DFT results

We ran HSE on RhPt2Sn4(10-11) [#166] (7.2 Å slab) and found that its density of electronic states g(E) within roughly 0.2 eV on either side of the Fermi level is 0.362 states/eV per atom.
When Co8Si(1 1 0) [#139] (5.2 Å slab) is calculated with GGA-PBEsol, the density of electronic states g(E) within roughly 0.2 eV on either side of the Fermi level is 1.498 states/eV per atom, the spin polarization near the Fermi level is -75.99 % and the maximum atom-resolved spin moment is 1.721 Bohr magnetons.